DFT results

* Sn(100) on HoS(100): r2SCAN+rVV10 interface separation energy 1.34 J m⁻², minimum atom–atom distance between film and substrate 3.13 Å, contact potential difference V_CPD 1.65 eV
* RbTmO2(10-14) deposited on CaGeN2(110): r2SCAN+rVV10 with HSE06 band edges (remark: 4f levels left out) barrier height for holes going from RbTmO2 to CaGeN2 -1.67 eV, barrier height for electrons going from CaGeN2 to RbTmO2 -0.564 eV
* BAs(110) deposited on rhombohedral Al2O3(01-12): r2SCAN+rVV10 with HSE06 band edges barrier height for holes going from BAs to Al2O3 4.72 eV, barrier height for electrons going from Al2O3 to BAs -1.72 eV
* monolayer InSe on NbSe2: r2SCAN+rVV10 unrelaxed separation energy per unit area 0.249 J m⁻², height of the monolayer above the substrate surface 3.38 Å, work function Φ of the contact 5.80 eV, vacuum level (VL) shift due to the added sheet -0.207 eV
* monoclinic MoO2(10-1) contact to Sr3P4(010): r2SCAN+rVV10 with HSE06 band edges (remark: this method failed a lab check: a barrier's change between two metals on one substrate) Ec − EF at the interface 1.09 eV, EF − Ev at the interface 0.412 eV
* TiO2(110) (P42/mnm) on ScVO4(100): r2SCAN+rVV10 interface separation energy 0.998 J m⁻², minimum atom–atom distance between film and substrate 2.02 Å, interface dipole Δ -0.123 eV
* In(001) on HfN(100): r2SCAN+rVV10 interface separation energy 1.33 J m⁻², minimum atom–atom distance between film and substrate 2.65 Å, contact potential difference V_CPD 1.72 eV
* I-42d CuInSe2(101) on P63/mmc WSe2(0001): r2SCAN+rVV10 with HSE06 band edges barrier height for holes going from CuInSe2 to WSe2 -0.494 eV, barrier height for electrons going from WSe2 to CuInSe2 -1.17 eV
* K2S3(010) deposited on hexagonal CdSe(11-20): r2SCAN+rVV10 with HSE06 band edges barrier height for holes going from K2S3 to CdSe 0.386 eV, barrier height for electrons going from CdSe to K2S3 1.30 eV
* GaSb/In0.625Al0.375As0.875Sb0.125 heterojunction, (001) orientation, at the in-plane lattice constant of GaSb: HSE06 with spin–orbit coupling barrier height for electrons going from GaSb to In0.625Al0.375As0.875Sb0.125 -0.472 eV, barrier height for holes going from GaSb to In0.625Al0.375As0.875Sb0.125 0.562 eV, theoretical Eg(GaSb) 0.589 eV, theoretical Eg(In0.625Al0.375As0.875Sb0.125) 0.679 eV
* Rh(100) contact to Ho2O2Se(01-11): r2SCAN+rVV10 with HSE06 band edges (remark: this method failed a lab check: a barrier's change between two metals on one substrate; 4f levels left out) Ec − EF at the interface 1.45 eV, EF − Ev at the interface 1.52 eV
* Zr5Ge3(10-10) on Ag2SO4(011): r2SCAN+rVV10 (remark: this method failed a lab check: work of separation) interface separation energy 2.55 J m⁻²
* F-43m InSb(110) on I41/amd CaCrO4(100): r2SCAN+rVV10 interface separation energy 0.481 J m⁻², minimum atom–atom distance between film and substrate 2.29 Å, interface dipole Δ -0.481 eV
* hexagonal C(0001) on MgCN2(01-12): r2SCAN+rVV10 (remark: this method failed a lab check: work of separation) interface separation energy 0.312 J m⁻²
* LaPt2Al5 (space group #71): r2SCAN ρ 7.38 g/cc, signed distance to the hull of all other phases (positive above) 12 meV atom⁻¹, atomisation energy per atom 5.13 eV per atom, DOS at the Fermi level 0.26 per eV per atom
* P4/nmm TaMoN(001) on F-43m CdTe(100): r2SCAN+rVV10 minimum atom–atom distance between film and substrate 2.45 Å, interface dipole Δ -0.996 eV
* Cu(111) on Ga2O3(01−12) (corundum structure): r2SCAN+rVV10 with HSE06 band edges Ec − EF at the interface 1.37 eV [experiment: Cu on Ga2O3 (β): Schottky barrier for electrons = 1.32 eV (film, 1.6e+18 carriers per cm³, n-type, sputtered contact on PLD epilayer, ideality factor 1.03, I-V)]
* MgGeP2(001) on Sr2TiO4(001), lattice match 2: r2SCAN+rVV10 interface separation energy 1.22 J m⁻², minimum atom–atom distance between film and substrate 1.73 Å, interface dipole Δ 4.36 eV
* Sn(100) on YF3(010) (β-YF3 structure): r2SCAN+rVV10 interfacial spacing d 3.01 Å
* rhombohedral InSe(0001) on cubic SrZrO3(100): r2SCAN+rVV10 interface separation energy 0.377 J m⁻², minimum atom–atom distance between film and substrate 3.03 Å, interface dipole Δ 0.0313 eV
* SiGe(110) deposited on CuInO2(11-20), lattice match 2: r2SCAN+rVV10 with HSE06 band edges barrier height for holes going from SiGe to CuInO2 1.36 eV, barrier height for electrons going from CuInO2 to SiGe 0.679 eV
* Rb2S3(100) deposited on Si(110), lattice match 4: r2SCAN+rVV10 with HSE06 band edges barrier height for holes going from Rb2S3 to Si -0.151 eV, barrier height for electrons going from Si to Rb2S3 1.13 eV
* Ta2GaC(0001) on Ru(0001): r2SCAN+rVV10 interface separation energy 6.09 J m⁻², minimum atom–atom distance between film and substrate 2.53 Å, contact potential difference V_CPD -0.0749 eV
* monolayer SnO stacked on monolayer GaGeTe: HSE06 with r2SCAN's spin-orbit shift theoretical Eg(GaGeTe) 1.58 eV, theoretical Eg(SnO) 3.96 eV